Simulation summary

According to PBEsol, cubic HfPtSi in F-43m (-1.5% biaxial strain parallel to (111)) has a longitudinal speed of sound in a polycrystal of 4.813 km/s, a transverse speed of sound in a polycrystal of 2.424 km/s and an elastic Debye temperature of 308.0 K.

At the LDA level, zinc-blende MgS shows a longitudinal speed of sound in a polycrystal of 6.368 km/s, a transverse speed of sound in a polycrystal of 2.964 km/s and an elastic Debye temperature of 355.4 K.

At the PET-OMAD-S (machine-learned potential) level, Heusler NbRu2Al (under 12 GPa pressure) shows a longitudinal speed of sound in a polycrystal of 6.966 km/s, a transverse speed of sound in a polycrystal of 3.831 km/s and an elastic Debye temperature of 531.5 K.

According to MACE-MPA-0 (machine-learned potential), NbRuSi in F-43m has a longitudinal speed of sound in a polycrystal of 7.171 km/s, a transverse speed of sound in a polycrystal of 3.519 km/s and an elastic Debye temperature of 451.1 K.